Compound, Space group, Case, Theory, Remark, Result
TiSi, Pnma, "dissolved Nb, rich limits set by the pure elements or spontaneous vacancies, ignoring other compounds", optB86b-vdW on r2SCAN geometries, the same calculation in r2SCAN missed its lab check, "activation energy for Ti-vacancy-mediated diffusion at equilibrium under Ti-rich conditions, referenced to the most stable site 6.91 eV; activation energy for Ti-vacancy-mediated diffusion at equilibrium under Si-rich conditions, referenced to the most stable site 5.36 eV"
TiC (titanium carbide), Fm-3m, "hafnium impurity atoms dissolved, rich limits from the elemental reference phases or the onset of spontaneous vacancy formation, neglecting secondary compound phases", DFT (r2SCAN), this method missed its lab check; this route is in doubt, "activation energy for Ti-vacancy-mediated diffusion at equilibrium under Ti-rich conditions, referenced to the most stable site 10.93 eV; activation energy for Ti-vacancy-mediated diffusion at equilibrium under C-rich conditions, referenced to the most stable site 10.13 eV"
Ti2N (dititanium nitride), P42/mnm, "cadmium impurity atoms dissolved, rich limits from the elemental reference phases or the onset of spontaneous vacancy formation, neglecting secondary compound phases", PBEsol on r2SCAN geometries, the same calculation in r2SCAN missed its lab check; this route is in doubt, "activation energy for Ti-vacancy-mediated diffusion at equilibrium under Ti-rich conditions, referenced to the most stable site 5.50 eV; activation energy for Ti-vacancy-mediated diffusion at equilibrium under N-rich conditions, referenced to the most stable site 3.29 eV"